First-principles data

| Formula | Space group | Method | ΔE$_f$ [eV atom⁻¹] |
|---|---|---|---|
| Cu$_2$CdSiSe$_4$ | I$\bar{4}$2m | PET-MAD-S 1.6+D3(BJ) (machine-learned potential) | -0.46 |
| tetragonal cerium ruthenium arsenide (CeRu₂As₂) | I4/mmm | OFR2 | -0.73 |